Calculated properties

Crystal & Space group & System & Method & Result \\
\hline
YCd$_4$O(BO$_3$)$_3$ & Cm & - & DFT (r2SCAN) & density 5.67 g/cm³; energy above competing phases 5 meV/atom; cohesive energy 5.32 eV/atom \\
BeICl & I2$_1$2$_1$2$_1$ & - & r2SCAN+rVV10 & density 3.52 g/cm³; energy above competing phases 35 meV/atom; cohesive energy 3.36 eV/atom \\
lutetium oxyhydroxide & P2$_1$/m & - & DFT (r2SCAN) & density 8.35 g/cm³; energy above competing phases -19 meV/atom; cohesive energy 5.93 eV/atom \\
SnSb$_2$Te$_3$ & P$\bar{3}$m1 & - & DFT (r2SCAN) & density 6.61 g/cm³; energy above competing phases 145 meV/atom; cohesive energy 2.54 eV/atom; states at Fermi level 0.57 per eV per atom \\
Na$_5$AgBiAs & P$\bar{6}$m2 & - & DFT (r2SCAN) & density 4.08 g/cm³; energy above competing phases 48 meV/atom; cohesive energy 2.12 eV/atom; states at Fermi level 0.01 per eV per atom \\
Li3CaMg2Ge3 & P-4m2 & - & DFT (r2SCAN) & density 3.19 g/cm³; energy above competing phases 37 meV/atom; cohesive energy 2.86 eV/atom; states at Fermi level 0.16 per eV per atom \\
Li2UF5 & Cmmm & - & r2SCAN+U & density 6.83 g/cm³; energy above competing phases 55 meV/atom \\
Ta$_2$NiH$_2$ & I4cm & no spin & DFT (r2SCAN) & density 13.97 g/cm³; cohesive energy 5.29 eV/atom; states at Fermi level 0.59 per eV per atom \\
AcAu3 & Fm-3m & - & DFT (r2SCAN) & density 14.11 g/cm³; energy above competing phases 110 meV/atom; cohesive energy 4.13 eV/atom; states at Fermi level 0.20 per eV per atom \\
Cu2ZnIn & Pnma & - & DFT (r2SCAN) & density 8.72 g/cm³; energy above competing phases 59 meV/atom; cohesive energy 2.94 eV/atom; states at Fermi level 0.23 per eV per atom \\
Y$_3$Pd$_2$ & R$\bar{3}$ & - & DFT (r2SCAN) & density 6.49 g/cm³; energy above competing phases 13 meV/atom; cohesive energy 4.84 eV/atom; states at Fermi level 1.04 per eV per atom \\
vacancy-ordered double perovskite Rb2PdBr6 & Fm-3m & - & r2SCAN+rVV10 & density 4.59 g/cm³; energy above competing phases -82 meV/atom; cohesive energy 2.82 eV/atom \\
Li$_7$PbSi$_2$ & R3m & - & DFT (r2SCAN) & density 2.98 g/cm³; cohesive energy 2.58 eV/atom; states at Fermi level 0.239 per eV per atom \\
YPaC$_2$ & R$\bar{3}$m & - & DFT (r2SCAN) & density 8.54 g/cm³; cohesive energy 7.01 eV/atom; states at Fermi level 0.133 per eV per atom \\
Zr3P2Te & R-3m & - & DFT (r2SCAN) & density 6.25 g/cm³; energy above competing phases 30 meV/atom; cohesive energy 5.76 eV/atom; states at Fermi level 0.40 per eV per atom \\
calcium hydride fluoride & P4/nmm & - & DFT (r2SCAN) & density 2.49 g/cm³; energy above competing phases 16 meV/atom; cohesive energy 4.21 eV/atom \\
NaLi$_2$TaS$_4$ & I$\bar{4}$2m & - & DFT (r2SCAN) & density 3.08 g/cm³; cohesive energy 4.35 eV/atom \\
V$_2$TcRu & Fm$\bar{3}$m & - & DFT (r2SCAN) & density 9.27 g/cm³; energy above competing phases 5 meV/atom; cohesive energy 5.86 eV/atom; states at Fermi level 0.82 per eV per atom \\
La$_3$Rh$_4$Ge$_{16}$ & I4/mmm & - & DFT (r2SCAN) & density 7.21 g/cm³; energy above competing phases 119 meV/atom; cohesive energy 4.61 eV/atom; states at Fermi level 0.39 per eV per atom \\
Li$_2$PdBe & F$\bar{4}$3m & - & DFT (r2SCAN) & density 4.46 g/cm³; states at Fermi level 0.284 per eV per atom \\
Pb3I2Br4 & P-3m1 & - & r2SCAN+rVV10 & density 5.88 g/cm³; energy above competing phases 28 meV/atom; cohesive energy 2.94 eV/atom \\
Li2(NO2)(NO3) & C2 & - & r2SCAN+D4 & density 2.19 g/cm³; energy above competing phases 78 meV/atom \\
Y$_2$MgTlPb$_2$ & Immm & no spin & DFT (r2SCAN) & density 8.33 g/cm³; states at Fermi level 0.377 per eV per atom \\
SnClF$_3$ & I4mm & - & rev-vdW-DF2 & density 3.50 g/cm³; energy above competing phases 8 meV/atom \\